compound & case & method & remark & result \\
\hline
the reaction CCCCC* → CCC* + C2* on Ni-terminated δ-Ni2Si(100) (axes b < a < c) & - & harmonic transition-state theory on rev-vdW-DF2 & this method missed its lab check on barriers; the surface itself rearranges & log10(k1/s⁻¹), forward step, T = 200 °C -2.9; log10(k1/s⁻¹), forward step, T = 300 °C -0.3; log10(k1/s⁻¹), forward step, T = 400 °C 1.6; log10 of the reverse rate coefficient in s⁻¹ per surface site at 300 °C, for unit coverages of the reacting species 2.5 \\
CCHCHCHCC(ads) → CCCHCHCC(ads) + H(ads) on the Mo(321) surface & - & harmonic transition-state theory on rev-vdW-DF2 & this method missed its lab check on barriers & log10(k1/s⁻¹), forward step, T = 200 °C 4.9; log10(k1/s⁻¹), forward step, T = 300 °C 6.4; log10(k1/s⁻¹), forward step, T = 400 °C 7.4; log10 of the reverse rate coefficient in s⁻¹ per surface site at 300 °C, for unit coverages of the reacting species 3.7 \\
the reaction SiH3OC(CH3)(CHC(CH3)(O))* → SiH2OC(CH3)(CHC(CH3)(O))* + H* on Rh(111) & - & harmonic transition-state theory on r²SCAN+rVV10//rev-vdW-DF2 & the same calculation in rev-vdW-DF2 missed its lab check on barriers; a lower, chelated state may have been missed; the path may rise further; the barrier may be far too high, as the path may not begin at the reactant's lowest pose; it probably has a faster way to split; only an estimate, as no saddle converged; the slab's lower magnetic state isn't used; a reactant or product has no intact minimum; further bonds break past the saddle & log10(k1/s⁻¹), forward step, T = 200 °C 0.3; log10(k1/s⁻¹), forward step, T = 300 °C 2.7; log10(k1/s⁻¹), forward step, T = 400 °C 4.4 \\
loss of one H atom from adsorbed CH3NCH2 to the Al/Ni-terminated NiAl(110) surface, leaving CH3NCH* and H* & - & harmonic transition-state theory on RPBE//rev-vdW-DF2 & - & log10(k1/s⁻¹), forward step, T = 200 °C 8.8; log10(k1/s⁻¹), forward step, T = 300 °C 9.5; log10(k1/s⁻¹), forward step, T = 400 °C 10.1; log10 of the reverse rate coefficient in s⁻¹ per surface site at 300 °C, for unit coverages of the reacting species 7.8; base-10 logarithm of the reactive sticking coefficient at 300 °C -7.5 \\
the reaction CH3NCH* → CH2NCH* + H* on Si-terminated CoSi2(111) & - & harmonic transition-state theory on RPBE//rev-vdW-DF2 & - & log10(k1/s⁻¹), forward step, T = 200 °C -2.5; log10(k1/s⁻¹), forward step, T = 300 °C 0.0; log10(k1/s⁻¹), forward step, T = 400 °C 1.8; log10 of the reverse rate coefficient in s⁻¹ per surface site at 300 °C, for unit coverages of the reacting species 7.6 \\
reaction MoH(NH2)Cp2* → MoHCp2* + NH2* on Mo/N-terminated β-Mo2N(001) & - & harmonic transition-state theory on rev-vdW-DF2 & this method missed its lab check on barriers & log10(k1/s⁻¹), forward step, T = 200 °C 6.9; log10(k1/s⁻¹), forward step, T = 300 °C 8.0; log10(k1/s⁻¹), forward step, T = 400 °C 8.8; log10 of the reverse rate coefficient in s⁻¹ per surface site at 300 °C, for unit coverages of the reacting species 7.1 \\
dissociation step *CH3CO → *CH3 + *CO on the (10-11) facet of Ru & - & harmonic transition-state theory on optB88-vdW//rev-vdW-DF2 & the same calculation in rev-vdW-DF2 missed its lab check on barriers & log10(k1/s⁻¹), forward step, T = 200 °C 2.4; log10(k1/s⁻¹), forward step, T = 300 °C 4.3; log10(k1/s⁻¹), forward step, T = 400 °C 5.7; log10 of the reverse rate coefficient in s⁻¹ per surface site at 300 °C, for unit coverages of the reacting species -1.1 \\
reaction Ir(Cp)* → Ir* + (Cp)* on Si-terminated IrSi(011) (axes b < a < c) & - & harmonic transition-state theory on RPBE//rev-vdW-DF2 & a much lower path may exist; DFT didn't follow the whole path & log10(k1/s⁻¹), forward step, T = 200 °C -11.3; log10(k1/s⁻¹), forward step, T = 300 °C -7.2; log10(k1/s⁻¹), forward step, T = 400 °C -4.4; log10 of the reverse rate coefficient in s⁻¹ per surface site at 300 °C, for unit coverages of the reacting species 9.1 \\
reaction Al(N(CH3)2)* + H* → Al* + HN(CH3)2* on Al-terminated γ-TiAl(110) & - & harmonic transition-state theory on RPBE//rev-vdW-DF2 & - & log10(kf/s⁻¹) at 200 °C, per site at unit coverages -2.1; log10(kf/s⁻¹) at 300 °C, per site at unit coverages 0.8; log10(kf/s⁻¹) at 400 °C, per site at unit coverages 2.8; log10 of the reverse rate coefficient in s⁻¹ per surface site at 300 °C, for unit coverages of the reacting species 6.4 \\
the reaction Ti(HF)NF2* → TiNF2* + HF* on N/Ti-terminated TiN(100) & - & harmonic transition-state theory on r²SCAN+rVV10//rev-vdW-DF2 & the same calculation in rev-vdW-DF2 missed its lab check on barriers; a bond is so stretched that an adsorbate may be little more than its pieces; freeing the products takes more than this barrier; a reactant or product has no intact minimum & log10(k1/s⁻¹), forward step, T = 200 °C 10.2; log10(k1/s⁻¹), forward step, T = 300 °C 10.7; log10(k1/s⁻¹), forward step, T = 400 °C 11.1 \\
conversion of adsorbed Al(C2H5)2 and adsorbed RuCl2(CO)3 into adsorbed Al(C2H5)2Cl and adsorbed RuCl(CO)3 on Al-terminated RuAl(100) & - & harmonic transition-state theory on r²SCAN+rVV10//rev-vdW-DF2 & the same calculation in rev-vdW-DF2 missed its lab check on barriers; close to its periodic image, so may depend on the cell's size; no saddle, as the path falls straight to the products & log10(kf/s⁻¹) at 200 °C, per site at unit coverages 5.8; log10(kf/s⁻¹) at 300 °C, per site at unit coverages 6.6; log10(kf/s⁻¹) at 400 °C, per site at unit coverages 7.2; log10 of the reverse rate coefficient in s⁻¹ per surface site at 300 °C, for unit coverages of the reacting species -4.1 \\
reaction Al(dmap)* → Al* + dmap* on Al-terminated θ-CuAl2(001) & dmap: 1-dimethylamino-2-propoxide & harmonic transition-state theory on optB88-vdW//rev-vdW-DF2 & the same calculation in rev-vdW-DF2 missed its lab check on barriers; DFT didn't follow the whole path & log10(k1/s⁻¹), forward step, T = 200 °C 1.4; log10(k1/s⁻¹), forward step, T = 300 °C 3.3; log10(k1/s⁻¹), forward step, T = 400 °C 4.7; log10 of the reverse rate coefficient in s⁻¹ per surface site at 300 °C, for unit coverages of the reacting species 1.5 \\
the reaction CHCHCHCCHCHO* → CHCHCHCCHCO* + H* on Ir(111) & - & harmonic transition-state theory on r²SCAN+rVV10//rev-vdW-DF2 & the same calculation in rev-vdW-DF2 missed its lab check on barriers & log10(k1/s⁻¹), forward step, T = 200 °C 11.2; log10(k1/s⁻¹), forward step, T = 300 °C 11.5; log10(k1/s⁻¹), forward step, T = 400 °C 11.7; log10 of the reverse rate coefficient in s⁻¹ per surface site at 300 °C, for unit coverages of the reacting species 5.3 \\
the reaction AlH2I* → AlHI* + H* on Al/Co-terminated CoAl(110) & - & harmonic transition-state theory on r²SCAN+rVV10//rev-vdW-DF2 & the same calculation in rev-vdW-DF2 missed its lab check on barriers; the slab's lower magnetic state isn't used & log10(k1/s⁻¹), forward step, T = 200 °C 13.0; log10(k1/s⁻¹), forward step, T = 300 °C 13.0; log10(k1/s⁻¹), forward step, T = 400 °C 13.0; log10 of the reverse rate coefficient in s⁻¹ per surface site at 300 °C, for unit coverages of the reacting species 11.6; base-10 logarithm of the reactive sticking coefficient at 300 °C 0.0 \\
the reaction CH3CCCCH2* → CH3CC* + CH2C* on Al/Rh-terminated RhAl(110) & - & harmonic transition-state theory on RPBE//rev-vdW-DF2 & - & log10(k1/s⁻¹), forward step, T = 200 °C -1.6; log10(k1/s⁻¹), forward step, T = 300 °C 1.1; log10(k1/s⁻¹), forward step, T = 400 °C 2.9; log10 of the reverse rate coefficient in s⁻¹ per surface site at 300 °C, for unit coverages of the reacting species 5.2 \\
reaction SiC* → C* + Si* on Si-terminated tetragonal MoSi2(112) & - & harmonic transition-state theory on r²SCAN+rVV10//rev-vdW-DF2 & the same calculation in rev-vdW-DF2 missed its lab check on barriers; the surface itself rearranges & log10(k1/s⁻¹), forward step, T = 200 °C -0.2; log10(k1/s⁻¹), forward step, T = 300 °C 2.1; log10(k1/s⁻¹), forward step, T = 400 °C 3.7; log10 of the reverse rate coefficient in s⁻¹ per surface site at 300 °C, for unit coverages of the reacting species 9.0 \\